First-principles data

Within r²SCAN, lead mercury zinc telluride (PbHgZnTe3) (space group I4mm) is found to have an E_form of -0.19 eV/atom.
V3Ag2 (space group I4/mmm) (on the lattice of Ti3Ag2) was studied in PET-OMat-S (machine-learned potential), where its elastic modulus C44 equals 34.28 GPa, its Poisson's ratio (Hill) equals 0.330, its longitudinal sound speed in the polycrystalline material equals 3.718 km s⁻¹, its transverse wave speed cT in a polycrystalline solid equals 1.871 km s⁻¹ and its elastic Debye temperature θD equals 241.9 K.